Simulation summary

Si(100)-(2×1), with one F on each dimer atom, etch step (*Si)2(*SiF)SiF → the surface without it + SiF2(g) (SiF2 leaving, with its neighbour's F; doped with As; As in place of a subsurface Si, two bonds from the site), 1.18 nm² cell / transition-state theory on HSE06-D3(BJ)//r²SCAN+rVV10 (remark: r2SCAN+rVV10 missed its lab check on barriers; a state is metallic, and so sensitive to the k-mesh; for the first to leave a perfect terrace; for very heavy doping, and the dopant's effect is uncertain by about 0.1 eV; its electronic state is in doubt; the products lie above the transition state; the saddle may be that of another motion) / log10 of the rate constant of crossing the barrier in s⁻¹ (25 °C) -51.3 / log10 of the rate constant of crossing the barrier in s⁻¹ (250 °C) -22.3 / log10 of the rate constant of crossing the barrier in s⁻¹ (600 °C) -6.9